Calculated properties

Calculations on Re(0001) on TaN(10−11) (ε-TaN structure) with r2SCAN+rVV10 yield an ideal work of separation of 3.79 J/m², an adhesion energy Wad (capped at twice the metal's surface energy) of 3.79 J/m², a contact angle (CA) of 79.5 deg and an interfacial distance of 1.53 Å.
Calculations on TaPtBe in Pnma with r2SCAN yield a bulk modulus K of 239 GPa.
When In on CdTe is measured, the Schottky barrier for electrons is 0.69 eV (300 K, n-type; average where reported values spread). With r2SCAN+rVV10 with HSE06 band edges, we obtain for a tetragonal In(001)/cubic CdTe(100) stack (remark: this method failed a lab check: a barrier's change between two metals on one substrate) an electron injection barrier of 0.525 eV and a hole injection barrier of 0.766 eV.
With r2SCAN+rVV10, we obtain for P42/mnm IrO2(100) on Pm-3m ScF3(110) (remark: this method failed a lab check: work of separation) an ideal work of separation of 2.15 J/m².
Calculations on CuSi₂N₃ in Cmc2₁ with HSE06 yield a theoretical direct band gap of 3.82 eV.
With r2SCAN+rVV10, we obtain for tetragonal BaHfN₂(001) on tetragonal BaTe₃(001) an ideal work of separation of 0.580 J/m², a shortest distance across the interface of 3.32 Å and a potential step due to the interface dipole of -3.27 eV.
Calculations on rhombohedral Ga₃PO₇(112̄0) on SiC(100) (F4̄3m) with r2SCAN+rVV10 with HSE06 band edges yield a ΔEv (Ga₃PO₇ relative to SiC) of -2.67 eV and a ΔEc (Ga₃PO₇ relative to SiC) of 0.575 eV.
Calculations on the β-(AlₓGa₁₋ₓ)₂O₃ (x = 0.125)/β-(AlₓGa₁₋ₓ)₂O₃ (x = 0.625) interface, coherently strained to (2̄01)-oriented β-Al₀.₂₅Ga₁.₇₅O₃ with a dielectric-dependent hybrid with spin–orbit coupling yield a ΔEc (β-Al₁.₂₅Ga₀.₇₅O₃ relative to β-Al₀.₂₅Ga₁.₇₅O₃) of 0.874 eV, a theoretical bandgap of β-Al₀.₂₅Ga₁.₇₅O₃ of 5.31 eV and a theoretical bandgap of β-Al₁.₂₅Ga₀.₇₅O₃ of 6.44 eV.
With r2SCAN+rVV10 with HSE06 band edges, we obtain for a hexagonal ThIr₅(0001)/cubic AlSb(111)B stack (remark: this method failed a lab check: a barrier's change between two metals on one substrate) an electron injection barrier of 0.996 eV and a hole injection barrier of 0.559 eV.
With r2SCAN+rVV10 with HSE06 band edges, we obtain for trigonal Li₂ZrF₆(101̄0) on tetragonal AgTaF₆(102) a ΔEv (Li₂ZrF₆ relative to AgTaF₆) of -2.74 eV and a ΔEc (Li₂ZrF₆ relative to AgTaF₆) of 1.05 eV.
With r2SCAN+rVV10, we obtain for trigonal MgO₂H₂(0001) on cubic Ge(111) an ideal work of separation of 0.220 J/m², a shortest distance across the interface of 2.47 Å and a potential step due to the interface dipole of -0.556 eV.
With r2SCAN+rVV10 with HSE06 band edges, we obtain for P42/mnm TiO2(100) on Fm-3m PbTe(100) a ΔEv (TiO₂ relative to PbTe) of -3.14 eV and a ΔEc (TiO₂ relative to PbTe) of -0.152 eV.